Calculated properties

Crystal & Space group & Case & observed & Functional & Remark & Surface formation energy [J m⁻²] \\
\hline
hexagonal TaN (tantalum mononitride) & P6̄m2, hexagonal & (112̄0) slab, 7.3 Å slab & - & LDA (VWN) & doubtful: it includes the strain energy of another functional's geometry & 3.64 \\
Co2Cu & P-3m1 & (10-10) surface, 6.4 Å film & - & DFT-PBEsol & - & 2.63 \\
monoclinic GaAlAs₂ & C2, monoclinic & (100) slab, 14.2 Å slab & - & DFT-PBE & - & 0.64 \\
TaVC2 & P4/mmm & (110) surface, 8.6 Å film & - & WC & doubtful: it includes the strain energy of another functional's geometry & 1.67 \\
B1 indium(III) phosphide & - & (110) slab, 5.8 Å slab & InP (F-43m): surface energy = 0.86 J/m² (single crystal, (110) face, indentation bend fracture) & revPBE & - & 0.63 \\
orthorhombic TeO₂ (tellurium dioxide) & P2₁2₁2₁, orthorhombic & (010) slab, 9.9 Å slab & - & DFT-PBE & doubtful: it includes the strain energy of another functional's geometry & 0.43 \\
trigonal Ti₂CN & P3̄m1, trigonal & (101̄0) slab, 5.2 Å slab & - & MACE-MPA-0 (machine-learned potential) & - & 2.76 \\
niccolite (nickel arsenide) & - & (112̄0) slab, 5.4 Å slab & - & PET-OMat-S (machine-learned potential) & - & 0.99 \\
tetragonal CoNi₂Si₆ & I4/mmm, tetragonal & (100) slab, 7.6 Å slab & - & DFT-PBE & doubtful: it includes the strain energy of another functional's geometry & 1.33 \\
geikielite (magnesium metatitanate) & R3̄, rhombohedral & (0001) slab, 9.2 Å slab & - & DFT-r2SCAN & - & 1.21 \\
orthorhombic TiNbSi₄ & F222, orthorhombic & (110) slab, 4.1 Å slab & - & DFT-PBE & doubtful: it includes the strain energy of another functional's geometry & 1.92 \\
rhombohedral Nb₂WMo₂ & R3̄m, rhombohedral & (0001) slab, 9.2 Å slab & - & DFT-PBEsol & - & 3.52 \\